| Formula | Symmetry | Method | Change in the energy above the starting phase on going from DFT to RPA [meV/atom] | Energy with respect to the starting phase in the random-phase approximation [meV/atom] |
|---|---|---|---|---|
| sulfur | #58 | the RPA on two polymorphs | 0.0 | 0.0 |